La$_{2}$Au$_{3}$Zn$_{4}$Ga (space group P$\bar{4}$m2, no. 115); r2SCAN; plasma frequency: 4.44 eV; rms Fermi velocity: 4.95 ×10⁵ m/s; resistivity times mean free path: 13.2 ×10⁻¹⁶ Ω m²; lowest plasma frequency: 2.85 eV; highest plasma frequency: 5.05 eV; resistivity times mean free path along best axis: 10.3 ×10⁻¹⁶ Ω m²
Zr$_{5}$Bi$_{3}$S (space group P6$_{3}$/mcm, no. 193); r2SCAN; plasma frequency: 2.74 eV; rms Fermi velocity: 3.81 ×10⁵ m/s; resistivity times mean free path: 26.4 ×10⁻¹⁶ Ω m²; lowest plasma frequency: 2.25 eV; highest plasma frequency: 3.53 eV; resistivity times mean free path along best axis: 16.4 ×10⁻¹⁶ Ω m²
Zr$_{2}$V$_{3}$Co (space group R$\bar{3}$m, no. 166); r2SCAN; plasma frequency: 2.71 eV; rms Fermi velocity: 2.94 ×10⁵ m/s; resistivity times mean free path: 20.7 ×10⁻¹⁶ Ω m²; lowest plasma frequency: 2.58 eV; highest plasma frequency: 2.94 eV; resistivity times mean free path along best axis: 16.6 ×10⁻¹⁶ Ω m²
LaY2In (space group P4/mmm); r2SCAN; plasma frequency: 3.45 eV; rms Fermi velocity: 4.78 ×10⁵ m/s; resistivity times mean free path: 20.3 ×10⁻¹⁶ Ω m²; lowest plasma frequency: 2.02 eV; highest plasma frequency: 3.98 eV; resistivity times mean free path along best axis: 15.5 ×10⁻¹⁶ Ω m²
EuFe2B6 (space group Immm); r2SCAN; plasma frequency: 1.94 eV; rms Fermi velocity: 2.38 ×10⁵ m/s; resistivity times mean free path: 34.1 ×10⁻¹⁶ Ω m²; lowest plasma frequency: 1.75 eV; highest plasma frequency: 2.07 eV; resistivity times mean free path along best axis: 32.3 ×10⁻¹⁶ Ω m²
Ti$_{3}$MnPd$_{2}$Al$_{3}$ (space group P$\bar{6}$2m, no. 189); r2SCAN; plasma frequency: 2.25 eV; rms Fermi velocity: 2.07 ×10⁵ m/s; resistivity times mean free path: 23.6 ×10⁻¹⁶ Ω m²; lowest plasma frequency: 2.15 eV; highest plasma frequency: 2.30 eV; resistivity times mean free path along best axis: 22.4 ×10⁻¹⁶ Ω m²
AgNiF4 (space group Cmmm); r2SCAN+U; plasma frequency: 1.21 eV; rms Fermi velocity: 2.06 ×10⁵ m/s; resistivity times mean free path: 71.4 ×10⁻¹⁶ Ω m²; lowest plasma frequency: 1.05 eV; highest plasma frequency: 1.47 eV; resistivity times mean free path along best axis: 49.5 ×10⁻¹⁶ Ω m²
Hf$_{3}$MoC$_{4}$ (space group R$\bar{3}$m, no. 166); r2SCAN; plasma frequency: 2.82 eV; rms Fermi velocity: 4.06 ×10⁵ m/s; resistivity times mean free path: 28.8 ×10⁻¹⁶ Ω m²; lowest plasma frequency: 2.81 eV; highest plasma frequency: 2.85 eV; resistivity times mean free path along best axis: 27.3 ×10⁻¹⁶ Ω m²
Ca8Zn2P (space group C2/m); r2SCAN; plasma frequency: 2.26 eV; rms Fermi velocity: 3.26 ×10⁵ m/s; resistivity times mean free path: 34.7 ×10⁻¹⁶ Ω m²; lowest plasma frequency: 1.68 eV; highest plasma frequency: 2.58 eV; resistivity times mean free path along best axis: 27.9 ×10⁻¹⁶ Ω m²
Sc5RhGa4 (space group P4/mmm); r2SCAN; plasma frequency: 3.32 eV; rms Fermi velocity: 4.03 ×10⁵ m/s; resistivity times mean free path: 20.1 ×10⁻¹⁶ Ω m²; lowest plasma frequency: 2.54 eV; highest plasma frequency: 3.64 eV; resistivity times mean free path along best axis: 17.1 ×10⁻¹⁶ Ω m²
Zr$_{2}$AuIn (space group I4/mmm, no. 139); r2SCAN; plasma frequency: 4.30 eV; rms Fermi velocity: 4.55 ×10⁵ m/s; resistivity times mean free path: 13.1 ×10⁻¹⁶ Ω m²; lowest plasma frequency: 3.19 eV; highest plasma frequency: 4.75 eV; resistivity times mean free path along best axis: 10.6 ×10⁻¹⁶ Ω m²
La$_{3}$Pd$_{2}$Zn$_{2}$Si$_{4}$ (space group Immm, no. 71); r2SCAN; plasma frequency: 3.34 eV; rms Fermi velocity: 3.84 ×10⁵ m/s; resistivity times mean free path: 19.7 ×10⁻¹⁶ Ω m²; lowest plasma frequency: 2.76 eV; highest plasma frequency: 3.88 eV; resistivity times mean free path along best axis: 14.4 ×10⁻¹⁶ Ω m²
Sc2Pd4Zn3 (space group C2/m); r2SCAN; plasma frequency: 4.11 eV; rms Fermi velocity: 5.39 ×10⁵ m/s; resistivity times mean free path: 16.4 ×10⁻¹⁶ Ω m²; lowest plasma frequency: 3.29 eV; highest plasma frequency: 4.61 eV; resistivity times mean free path along best axis: 12.8 ×10⁻¹⁶ Ω m²
PdBe$_{5}$ (space group F$\bar{4}$3m, no. 216); r2SCAN; plasma frequency: 3.30 eV; rms Fermi velocity: 4.90 ×10⁵ m/s; resistivity times mean free path: 24.2 ×10⁻¹⁶ Ω m²
AgInAlSe4 (space group I-4); r2SCAN+rVV10; plasma frequency: 1.91 eV; rms Fermi velocity: 1.98 ×10⁵ m/s; resistivity times mean free path: 29.1 ×10⁻¹⁶ Ω m²; lowest plasma frequency: 1.88 eV; highest plasma frequency: 1.98 eV; resistivity times mean free path along best axis: 27.0 ×10⁻¹⁶ Ω m²
Hf$_{4}$RhAl (space group I422, no. 97); r2SCAN; plasma frequency: 2.95 eV; rms Fermi velocity: 3.24 ×10⁵ m/s; resistivity times mean free path: 19.4 ×10⁻¹⁶ Ω m²; lowest plasma frequency: 1.65 eV; highest plasma frequency: 4.55 eV; resistivity times mean free path along best axis: 8.49 ×10⁻¹⁶ Ω m²
La$_{4}$AuGeO (space group Cmcm, no. 63); r2SCAN; plasma frequency: 1.84 eV; rms Fermi velocity: 2.60 ×10⁵ m/s; resistivity times mean free path: 39.3 ×10⁻¹⁶ Ω m²; lowest plasma frequency: 1.77 eV; highest plasma frequency: 1.90 eV; resistivity times mean free path along best axis: 36.3 ×10⁻¹⁶ Ω m²
Sr$_{3}$Pt$_{3}$Si (space group C2/m, no. 12); r2SCAN; plasma frequency: 2.46 eV; rms Fermi velocity: 3.99 ×10⁵ m/s; resistivity times mean free path: 37.2 ×10⁻¹⁶ Ω m²; lowest plasma frequency: 1.63 eV; highest plasma frequency: 3.25 eV; resistivity times mean free path along best axis: 26.1 ×10⁻¹⁶ Ω m²
Sc$_{2}$MgIn$_{5}$ (space group Amm2, no. 38); r2SCAN; plasma frequency: 4.25 eV; rms Fermi velocity: 6.00 ×10⁵ m/s; resistivity times mean free path: 17.5 ×10⁻¹⁶ Ω m²; lowest plasma frequency: 4.05 eV; highest plasma frequency: 4.39 eV; resistivity times mean free path along best axis: 16.7 ×10⁻¹⁶ Ω m²
Sr$_{5}$Ga$_{9}$ (space group R$\bar{3}$m, no. 166); r2SCAN; plasma frequency: 3.40 eV; rms Fermi velocity: 5.90 ×10⁵ m/s; resistivity times mean free path: 26.7 ×10⁻¹⁶ Ω m²; lowest plasma frequency: 1.38 eV; highest plasma frequency: 4.05 eV; resistivity times mean free path along best axis: 19.3 ×10⁻¹⁶ Ω m²
Sc$_{6}$PtAg$_{5}$ (space group Immm, no. 71); r2SCAN; plasma frequency: 4.09 eV; rms Fermi velocity: 4.37 ×10⁵ m/s; resistivity times mean free path: 13.5 ×10⁻¹⁶ Ω m²; lowest plasma frequency: 3.53 eV; highest plasma frequency: 4.64 eV; resistivity times mean free path along best axis: 10.8 ×10⁻¹⁶ Ω m²
Hf$_{4}$C$_{3}$N (space group Pm$\bar{3}$m, no. 221); r2SCAN; plasma frequency: 5.06 eV; rms Fermi velocity: 8.70 ×10⁵ m/s; resistivity times mean free path: 16.8 ×10⁻¹⁶ Ω m²
NiRu$_{2}$ (space group C2/c, no. 15); r2SCAN; plasma frequency: 4.10 eV; rms Fermi velocity: 2.81 ×10⁵ m/s; resistivity times mean free path: 9.43 ×10⁻¹⁶ Ω m²; lowest plasma frequency: 3.89 eV; highest plasma frequency: 4.42 eV; resistivity times mean free path along best axis: 7.95 ×10⁻¹⁶ Ω m²
Ba2Sr (space group Immm); r2SCAN; plasma frequency: 2.01 eV; rms Fermi velocity: 3.48 ×10⁵ m/s; resistivity times mean free path: 44.2 ×10⁻¹⁶ Ω m²; lowest plasma frequency: 1.83 eV; highest plasma frequency: 2.14 eV; resistivity times mean free path along best axis: 38.8 ×10⁻¹⁶ Ω m²